decomposition of surface-bound AlH3Cl to surface-bound AlH3 and chlorine adatom on Ru(0001) by harmonic transition-state theory on r2SCAN+rVV10//rev-vdW-DF2 (remark: the same calculation in rev-vdW-DF2 missed its lab check on barriers; DFT didn't follow the whole path) -> decadic logarithm of the forward rate coefficient in s⁻¹ at 200 °C 3.5, decadic logarithm of the forward rate coefficient in s⁻¹ at 300 °C 5.1, decadic logarithm of the forward rate coefficient in s⁻¹ at 400 °C 6.2, log10 of the site-normalized backward rate constant in s⁻¹ at unit coverages, 300 °C 8.7
decomposition of surface-bound CH3CH to surface-bound CH3C and hydrogen adatom on Mo(321) by harmonic transition-state theory on optB88-vdW//rev-vdW-DF2 (remark: the same calculation in rev-vdW-DF2 missed its lab check on barriers) -> decadic logarithm of the forward rate coefficient in s⁻¹ at 200 °C 10.2, decadic logarithm of the forward rate coefficient in s⁻¹ at 300 °C 10.6, decadic logarithm of the forward rate coefficient in s⁻¹ at 400 °C 11.0, log10 of the site-normalized backward rate constant in s⁻¹ at unit coverages, 300 °C 3.1